DFT results

According to PBEsol, Au4GeLa2Zn (space group R-3m) has a density of 11.70 g/cm³, a mean distance to the nearest neighbour of 2.838 Å, a lattice constant a of 5.024 Å, a lattice constant c of 23.44 Å and a mean distance from the Zn site to its 8 nearest neighbours of 2.961 Å.

At the PBE level, MoRe (space group R-3m) shows a density of 15.15 g/cm³, a mean distance to the nearest neighbour of 2.794 Å, a lattice constant a of 2.794 Å, a lattice constant c of 13.72 Å and a mean distance from the Re site to its 12 nearest neighbours of 2.796 Å.

According to PBEsol, rock-salt InAs (space group Fm-3m) (-0.8% uniaxial strain along [110]) has a density of 6.991 g/cm³, a mean distance to the nearest neighbour of 2.823 Å, a shortest distance from In to its first shell of neighbours of 2.823 Å, a longest distance from In to its first shell of neighbours of 2.828 Å and a mean transverse strain of 0.264 %. Experimentally, unstrained InAs (F-43m) has a density of 5.66 g/cm³ (300 K).

At the PBEsol level, CGePb2 (space group R3m) shows a density of 8.424 g/cm³, a mean distance to the nearest neighbour of 2.408 Å, a lattice constant a of 4.043 Å, a lattice constant c of 20.85 Å and a mean distance from the Pb site to its first shell of neighbours of 2.386 Å.

According to PBEsol, Sm2ZnVO6 (space group P4/mmm) has a density of 7.508 g/cm³, a mean distance to the nearest neighbour of 2.020 Å, a lattice constant a of 3.814 Å, a lattice constant c of 7.801 Å and a mean distance from the Sm site to its 12 nearest neighbours of 2.725 Å.

According to rev-vdW-DF2, GePbSSe (space group Pmn21) has a density of 6.500 g/cm³, a mean distance to the nearest neighbour of 2.732 Å, a lattice constant a of 4.075 Å, a lattice constant b of 11.65 Å, a lattice constant c of 4.205 Å and a mean distance from the Pb site to its 3 nearest neighbours of 2.911 Å.

According to PBE, CaZn5 (space group F-43m) has a density of 5.679 g/cm³, a mean distance to the nearest neighbour of 2.820 Å, a lattice constant a of 7.543 Å and a mean distance from the Zn site to its first shell of neighbours of 2.865 Å.

According to PBE, NbO6Zr2 (space group P-3m1) has a density of 6.271 g/cm³, a mean distance to the nearest neighbour of 2.183 Å, a lattice constant a of 3.592 Å, a lattice constant c of 8.798 Å and a mean distance from the Nb site to its 8 nearest neighbours of 2.174 Å.

According to PBE, O7Sc2SiSn (space group Cm) has a density of 3.956 g/cm³, a mean distance to the nearest neighbour of 1.836 Å, a lattice constant a of 6.541 Å, a lattice constant b of 8.844 Å, a lattice constant c of 5.178 Å and a β of the conventional cell of 102.2 °.

According to PBE, NbO6VW (space group Cm) has a density of 6.616 g/cm³, a mean distance to the nearest neighbour of 1.978 Å, a lattice constant a of 14.83 Å, a lattice constant b of 2.913 Å, a lattice constant c of 4.932 Å and a β of the conventional cell of 93.52 °.

According to PBEsol, rutile niobium dioxide has a density of 5.967 g/cm³ and a lattice constant c of 2.884 Å. In experiments on it, the density is 5.9 g/cm³ (rutile type) and a = 4.84, c = 2.99 Å (rutile type, powder).

At the LDA level, O6Sc2SiZn (space group I4/m) shows a density of 4.965 g/cm³, a mean distance to the nearest neighbour of 1.835 Å, a lattice constant a of 5.118 Å, a lattice constant c of 7.135 Å and a mean distance from the Sc site to its 4 nearest neighbours of 2.157 Å.

At the PBE level, N4NbTa2V (space group P3m1) shows a density of 9.299 g/cm³, a mean distance to the nearest neighbour of 1.947 Å, a lattice constant a of 3.133 Å, a lattice constant c of 11.80 Å and a mean distance from the V site to its 4 nearest neighbours of 1.918 Å.

At the r2SCAN level, beta-tin silicon shows a density of 3.056 g/cm³, a mean distance to the nearest neighbour of 2.479 Å, a lattice constant a of 4.774 Å, a lattice constant c of 2.678 Å and a mean distance from the Si site to its 6 nearest neighbours of 2.545 Å. Experimentally, Si (diamond cubic, Fd-3m) has a density of 2329 kg/m³ (298 K).

At the r2SCAN level, Al2LuS6Sc (space group P21/c) shows a density of 3.858 g/cm³, a mean distance to the nearest neighbour of 2.358 Å, a lattice constant a of 9.511 Å, a lattice constant b of 6.480 Å, a lattice constant c of 6.627 Å and a β of the conventional cell of 100.7 °.

According to PBEsol, BeCdMg2S4 (space group Cm) has a density of 2.987 g/cm³, a mean distance to the nearest neighbour of 2.282 Å, a lattice constant a of 14.24 Å, a lattice constant b of 3.866 Å, a lattice constant c of 6.777 Å and a β of the conventional cell of 117.3 °.

At the PBEsol level, Ag3CuCo2Sn2 (space group Amm2) shows a density of 9.852 g/cm³, a mean distance to the nearest neighbour of 2.641 Å, a lattice constant a of 4.503 Å, a lattice constant b of 5.699 Å, a lattice constant c of 9.752 Å and a mean distance from the Co site to its 12 nearest neighbours of 2.811 Å.

At the LDA level, V2N (divanadium nitride) (space group I41/amd) shows a density of 6.295 g/cm³, a mean distance to the nearest neighbour of 1.915 Å, a lattice constant a of 3.938 Å, a lattice constant c of 7.885 Å and a mean distance from the V site to its 3 nearest neighbours of 1.952 Å. As measured, V2N (hexagonal, P-31m) has a density of 5.99 g/cm³ (theoretical density).

According to PBEsol, GaAlSe3 (space group Imma) has a density of 5.189 g/cm³, a mean distance to the nearest neighbour of 2.445 Å, a lattice constant a of 6.902 Å, a lattice constant b of 10.17 Å, a lattice constant c of 6.087 Å and a mean distance from the Se site to its first shell of neighbours of 2.528 Å.

According to PBE, H6LiPbTi (space group F-43m) has a density of 4.260 g/cm³, a mean distance to the nearest neighbour of 1.933 Å, a lattice constant a of 7.477 Å and a mean distance from the Pb site to its 12 nearest neighbours of 2.644 Å.

According to PBE+D3(BJ), Sb2Te3 (space group R-3m) has a density of 6.614 g/cm³, a mean distance to the nearest neighbour of 3.035 Å, a lattice constant a of 4.275 Å, a lattice constant c of 29.81 Å and a mean distance from the Sb site to its 6 nearest neighbours of 3.079 Å. Experimentally, it has a density of 6.5 g/cm³ (rhombohedral) and a = 4.25 Å.

At the r2SCAN level, CuAu-ordered AlGaN2 (space group P-4m2) shows a density of 4.754 g/cm³, a mean distance to the nearest neighbour of 1.906 Å, a lattice constant a of 3.138 Å, a lattice constant c of 4.423 Å and a shortest distance from Ga to another atom of 1.948 Å.

At the PBE level, CHfN5W5 (space group P3m1) shows a density of 15.46 g/cm³, a mean distance to the nearest neighbour of 2.198 Å, a lattice constant a of 2.896 Å, a lattice constant c of 17.45 Å and a mean distance from the W site to its 6 nearest neighbours of 2.203 Å.

At the PBEsol level, Ga2NP (space group Pmn21) shows a density of 5.013 g/cm³, a mean distance to the nearest neighbour of 2.054 Å, a lattice constant a of 3.483 Å, a lattice constant b of 6.156 Å, a lattice constant c of 5.699 Å and a mean distance from the Ga site to its first shell of neighbours of 2.029 Å.